According to hybrid DFT (HSE06), Ca2SSe [P4/mmm] (+0.75% biaxial strain in the (001) plane) has a computed minimum direct band gap of 3.238 eV.
At the DFT (r2SCAN) level, ScAgSSe [Cm] shows a unit cell dimension a of 6.685 angstrom, a lattice constant b of 3.799 angstrom, a unit-cell parameter c of 6.594 angstrom, a theoretical density of 5.258 g/cm3, a mean nearest-neighbor separation of 2.640 angstrom and a lattice parameter β (conventional cell) of 95.62 deg.
According to DFT (LDA), GaAlAsN [P3m1] (remark: doubtful: it includes the strain energy of another functional's geometry) has an enthalpy of formation of -0.39 eV/atom.
According to DFT (r2SCAN), RbGaF3 [P-1] has a computed energy gap of 5.42 eV.
At the DFT (r2SCAN) level, ordered Ga0.75Al0.25P0.5As0.5 [R3m] (+2% biaxial strain in the (11-20) plane) shows a unit cell dimension a of 3.984 angstrom, a unit-cell parameter c of 39.31 angstrom, a theoretical density of 4.191 g/cm3, a mean nearest-neighbor separation of 2.416 angstrom, a shortest Al–neighbor distance in the first coordination shell of 2.404 angstrom and a maximum distance from Al to its first-shell neighbors of 2.458 angstrom.
At the DFT (r2SCAN) level, Pd [Fm-3m] shows an intrinsic resistivity at 300 K of 9.5 μΩ·cm. As measured, Pd (Fm-3m) has a resistivity of 11 μΩ cm (bulk).
According to hybrid DFT (HSE06), Na2TlCl3 [Immm] has an enthalpy of formation of -1.61 eV/atom.
According to hybrid DFT (HSE06), In2GaP2As [P3m1] has a computed energy gap of 0.80 eV.
According to hybrid DFT (HSE06), Rb2Pb2STe2 [C2/m] has a computed energy gap of 1.49 eV.
According to DFT (r2SCAN), AlB4N5 [Imm2] (+2% biaxial strain in the (001) plane) has a strain energy per atom of 10.79 meV per atom and an average in-plane stress (tensile positive) of 12.96 GPa.
According to PET-OMAD-S (machine-learned potential), Sc3Te [Cmcm] has a bulk modulus B0 of 65 GPa.
At the DFT (r2SCAN) level, BaNbAuAs2 [I-4m2] (on the lattice of BaNbNiAs2) shows a D(E) averaged from about 0.2 eV below to about 0.2 eV above EF of 0.832 states/eV per atom, an isotropically averaged Drude plasma energy of 2.443 eV, an unscreened plasma energy in the basal plane of 2.699 eV, a c-axis Drude plasma frequency of 1.825 eV, a directionally averaged resistivity–mean free path product of 19.30 10⁻¹⁶ Ω m² and an in-plane ρλ product of 15.80 10⁻¹⁶ Ω m².
At the HSE06+D3(BJ) level, LaBr2 [R3m] (-1.2% biaxial strain in the (0001) plane) (remark: doubtful: the average over energy may be far from the value at the Fermi level itself, and can even change the other way) shows a D(E) averaged from about 0.2 eV below to about 0.2 eV above EF of 1.181 states/eV per atom.
According to MACE-MPA-0 (machine-learned potential), tetragonal BaPbO3 (-2% biaxial strain in the (100) plane) has a strain energy per atom of 7.868 meV per atom and an average in-plane stress (tensile positive) of -3.975 GPa.
At the PBEsol+D3 level, ordered Cs0.5K0.5Br0.5I0.5 [R3m] (+2% uniaxial strain along [0001], other dimensions held) shows a strain energy per atom of 1.208 meV per atom and a uniaxial stress σ (positive in tension) of 0.442 GPa.
At the DFT (r2SCAN) level, K2PtS2 [Cmc2_1] shows a theoretical density of 4.503 g/cm3, a mean nearest-neighbor separation of 2.701 angstrom, a unit cell dimension a of 3.625 angstrom, a lattice constant b of 11.57 angstrom, a unit-cell parameter c of 11.86 angstrom and a mean first-shell distance at the K site of 3.294 angstrom.
According to PET-OMAD-S (machine-learned potential), MnP-type NiSi [Pnma] (-1% biaxial strain in the (100) plane) has a lowest optical-branch frequency at the BZ center (negative for an imaginary mode) of 162.0 cm^-1.
At the r2SCAN+SOC level, CaCdCu4O6 [Pmm2] (-1.5% biaxial strain in the (100) plane) shows a mean atomic volume of 11.7 Å³ per atom.
At the DFT-PBEsol level, beta-HfMo2O8 [C2/c] (remark: without LO-TO splitting) shows a maximum zone-center phonon frequency (no LO-TO splitting) of 1004 cm^-1.
According to DFT (r2SCAN), MoN2 [P6_422] (remark: doubtful: two programs disagree under PBEsol) has a one-third of the trace of the high-frequency dielectric tensor of 13.41 and a n∞ (orientational average) of 3.662.
At the PET-OMat-S (machine-learned potential) level, Ba2Au2Zn [Immm] shows a shear modulus (VRH average) of 11.12 GPa, a Young's modulus E in the Hill approximation of 29.73 GPa, a Poisson's ratio (Voigt–Reuss–Hill average) of 0.336, a longitudinal wave speed cL in a polycrystal of 2.401 km s⁻¹, an aggregate shear-wave velocity VS of 1.193 km s⁻¹ and an elastic-constant Debye temperature TD of 126.6 K.
According to PET-MAD-S 1.6 (machine-learned potential), zinc-blende BeS [F-43m] (+2% biaxial strain in the (110) plane, other dimensions held) has a strain energy per atom of 8.463 meV per atom and an average in-plane stress (tensile positive) of 4.461 GPa.
According to hybrid DFT (HSE06), CsNaSe [P-6m2] has a computed energy gap of 2.56 eV.
According to PET-MAD-S 1.6 (machine-learned potential), HfNb5 [C2/m] has an enthalpy of formation of 0.01 eV/atom.